compound & system & functional & remark & C_Q (e²qQ/h) of ¹¹⁵In [MHz] \\
\hline
amorphous In-Zn-O with In:Zn = 1:1 & In atom (bonded to 6 O at 2.11 to 2.46 Å), pristine structure from quench run 3 & r2SCAN with semicore states & such values missed their lab check, which had only other elements; a learned potential made the glass & 241 \\